Simulation summary

Compound & Symmetry & Case & Functional & Remark & Result \\
\hline
NiCoSi₄(1 0 1) slab & No. 123 & 6.2 Å thick & LDA & doubtful & mean density of states in a window of roughly ±0.2 eV centred on E_F 0.239 states/eV per atom \\
CuNi(11-20) slab & No. 187 & 6.2 Å thick & optB88-vdW & doubtful & magnetization M 0.18 Bohr magnetons per atom \\
NaAsF₆ & - & (001)-oriented film, ≈8-Å-thick layer with the outermost F substituted by H, indices in the ordered crystal's lattice basis & LDA & - & electron affinity (EA) 2.53 eV \\
AlIn₂Cu₃O₆ & No. 12 & Pb incorporated on the In sublattice (Pb_In), 1 out of 6 & PBEsol & - & lattice parameter along the a axis 11.57 angstrom; lattice parameter b 3.160 angstrom; c 9.498 angstrom; average bond length at the dopant site (6 nearest neighbors) 2.328 angstrom; relative change in volume per atom 2.406 % \\